Calculated properties

aqueous cleavage of the B-O bond of [B(OH)2(OOH)-OH]⁻ by H2O2 (keeping its O-O bond), 3 further explicit waters, etchant at 1 mol/L, dissociative path | DLPNO-CCSD(T)/CBS//B3LYP-D4 plus ωB97M-V/SMD solvation (remark: this method missed its lab check; the change with temperature is unreliable) | log₁₀(k_TST/s⁻¹) per bond (80 °C, [etchant] = 1 M) 0.7
Si(100)-(2×1), with one OH and one H on each dimer, and every OH on the same side of the row versus methylated amorphous SiO2 (a model of SiOCH), with 2.8 Si-CH3 and 1.4 OH per nm², initial uptake of bis(ethylcyclopentadienyl)ruthenium after the inhibitor (dimethylamino)trimethylsilane (100 Pa; a layer with a one-molecule gap in each cell wherever it stays, which leaves SiOCH with none), precursor at 10 Pa | transition-state theory on optB88-vdW//r2SCAN+rVV10 (no better than guessing on published processes) (remark: r2SCAN+rVV10 missed its lab check on sticking probabilities; first steps on ideal surfaces, not a film's selectivity; one patch of a glass that a learned potential made; the slab may have a lower form; this approach missed its lab check on selectivity; uptake on SiOCH may be too high) | log10 of the uptake rate on hydroxylated Si over that on SiOCH (250 °C) -15.2 | log10 of the uptake rate on hydroxylated Si over that on SiOCH (350 °C) -13.9